Compound; Space group; Method; Remark; Result; experimental value
CuO2; Pa-3, #205; r²SCAN+U; the magnetic order is undecided; "largest atomic moment 0.95 μB; magnetisation 0.00 T"; -
FeBSe3; C2/m, #12; r²SCAN+rVV10; -; "largest atomic moment 1.82 μB; magnetisation 0.00 T; size of the spin polarisation at Fermi level 0.00 %; lead of parallel spins over the best other order -37 meV per magnetic atom"; -
V(AsO4)F; Pnma, #62; r²SCAN+U+rVV10; -; "largest atomic moment 0.81 μB; magnetisation 0.13 T; lead of parallel spins over the best other order 1 meV per magnetic atom"; -
Mn2VF6; P-31m, #162; r²SCAN+U; -; "largest atomic moment 4.27 μB; magnetisation 0.72 T; lead of parallel spins over the best other order -8 meV per magnetic atom"; -
Cu4AuPO4; P-1, #2; r²SCAN+rVV10; -; "largest atomic moment 0.43 μB; magnetisation 0.00 T; size of the spin polarisation at Fermi level 0.00 %; lead of parallel spins over the best other order -5 meV per magnetic atom"; -
Lu3Fe2Si3; Cmcm, #63; DFT-r2SCAN; -; "largest atomic moment 2.04 μB; magnetisation 0.00 T; size of the spin polarisation at Fermi level 0.00 %; lead of parallel spins over the best other order -93 meV per magnetic atom"; -
Ca2CoFe2N3; Cc; DFT-r2SCAN; the magnetic order is undecided; "largest atomic moment 2.38 μB; magnetisation 0.22 T"; -
hcp FeH; P6_3/mmc, #194; DFT-r2SCAN; -; "largest atomic moment 2.49 μB; magnetisation 2.19 T; size of the spin polarisation at Fermi level 64 %; lead of parallel spins over the best other order 40 meV per magnetic atom"; FeH (ε' (double hcp), P63/mmc): saturation moment per atom = 1.1 μB (0 K, approximate, x about 1)
L12 Fe3Al; -; DFT-r2SCAN; -; "largest atomic moment 2.58 μB; magnetisation 1.74 T; size of the spin polarisation at Fermi level 47 %; lead of parallel spins over the best other order 136 meV per magnetic atom"; Fe3Al (Fm-3m): ordered moment = 1.46 μB (for Fe, Fe II site, average), saturation magnetisation = 1.4 T
LuFe2GeC; Cmcm, #63; DFT-r2SCAN; -; "largest atomic moment 1.90 μB; magnetisation 0.00 T; size of the spin polarisation at Fermi level 0.00 %; lead of parallel spins over the best other order -165.5 meV per magnetic atom"; -
SrFe6Sb; P-1, #2; DFT-r2SCAN; -; "largest atomic moment 2.95 μB; size of the spin polarisation at Fermi level 65 %"; -
Mn4Te5; I4/m; DFT-r2SCAN; -; "largest atomic moment 4.33 μB; magnetisation 0.89 T; size of the spin polarisation at Fermi level 100 %; lead of parallel spins over the best other order 20.6 meV per magnetic atom"; -
La3Ni; Cmcm; DFT-r2SCAN; the magnetic order is undecided; "largest atomic moment 0.12 μB; magnetisation 0.04 T; size of the spin polarisation at Fermi level 8 %"; -
V3PdSb3; P3_112, #151; r²SCAN+rVV10; -; "largest atomic moment 2.10 μB; magnetisation 0.09 T; size of the spin polarisation at Fermi level 74 %"; -
BiV5O10; P1, #1; r²SCAN+U; -; "largest atomic moment 1.40 μB; magnetisation 0.45 T; lead of parallel spins over the best other order 4 meV per magnetic atom"; -
TiSi2O5; P1, #1; r²SCAN+U; -; "largest atomic moment 0.76 μB; magnetisation 0.04 T"; -
CaNiN2; P4/mmm; DFT-r2SCAN; -; "largest atomic moment 0.58 μB; lead of parallel spins over the best other order -32.3 meV per magnetic atom"; -
Mn2Sc2Se5; P2/c, #13; r²SCAN+rVV10; -; "largest atomic moment 4.35 μB; magnetisation 0.00 T; lead of parallel spins over the best other order -81 meV per magnetic atom"; -
Nb2VTeSe8; P2_1/m, #11; r²SCAN+D4; -; "largest atomic moment 1.27 μB; magnetisation 0.00 T; size of the spin polarisation at Fermi level 0.00 %; lead of parallel spins over the best other order -14 meV per magnetic atom"; -
SrFe2Si2; I4/mmm, #139; DFT-r2SCAN; -; "largest atomic moment 2.46 μB; magnetisation 0.00 T; size of the spin polarisation at Fermi level 0.00 %; lead of parallel spins over the best other order -45.3 meV per magnetic atom"; -
K3OsNb2O9; P-3m1, #164; DFT-r2SCAN; -; "largest atomic moment 1.15 μB; magnetisation 0.00 T; lead of parallel spins over the best other order -182 meV per magnetic atom"; -
LaVAs2; P4/nmm, #129; DFT-r2SCAN; -; "largest atomic moment 1.58 μB; magnetisation 0.00 T; size of the spin polarisation at Fermi level 0.00 %; lead of parallel spins over the best other order -112.4 meV per magnetic atom"; -
Zr2TaFe6; P-3m1, #164; DFT-PBEsol; -; "largest atomic moment 1.66 μB; magnetisation 0.82 T; size of the spin polarisation at Fermi level 32 %; lead of parallel spins over the best other order 7 meV per magnetic atom"; -
TiGeRuO6; Cmm2; DFT-r2SCAN; -; "largest atomic moment 1.03 μB; magnetisation 0.00 T; size of the spin polarisation at Fermi level 3 %"; -
Co3Ni; P6_3/mmc, #194; DFT-PBEsol; -; "largest atomic moment 1.68 μB; magnetisation 1.54 T; size of the spin polarisation at Fermi level 51 %; lead of parallel spins over the best other order 94 meV per magnetic atom"; -
FeV2S4; C2/m, #12; DFT-r2SCAN; -; "largest atomic moment 3.34 μB; magnetisation 0.00 T; size of the spin polarisation at Fermi level 100 %; lead of parallel spins over the best other order -53 meV per magnetic atom"; -
Mn2TaO6; P4_2nm, #102; DFT-r2SCAN; -; "largest atomic moment 3.11 μB; magnetisation 0.00 T; lead of parallel spins over the best other order -2 meV per magnetic atom"; -
CoPtGa2O6; P-31m; r²SCAN+U; the magnetic order is undecided; "largest atomic moment 2.65 μB; magnetisation 0.11 T; lead of parallel spins over the best other order 0.0 meV per magnetic atom"; -
Co4Rh5Be3; P4/mmm, #123; DFT-r2SCAN; -; "largest atomic moment 2.22 μB; magnetisation 0.00 T; size of the spin polarisation at Fermi level 0.00 %; lead of parallel spins over the best other order -7 meV per magnetic atom"; -
AgInO(AsO4); P-1, #2; DFT-r2SCAN; -; "largest atomic moment 0.46 μB; magnetisation 0.00 T; lead of parallel spins over the best other order -7 meV per magnetic atom"; -
TiV2Si; F-43m; DFT-r2SCAN; -; "largest atomic moment 1.66 μB; magnetisation 0.00 T; size of the spin polarisation at Fermi level 50 %"; -
MnAuNbS4; P3m1, #156; r²SCAN+rVV10; the magnetic order is undecided; "largest atomic moment 3.30 μB; magnetisation 0.28 T; size of the spin polarisation at Fermi level 51 %; lead of parallel spins over the best other order 0.0 meV per magnetic atom"; -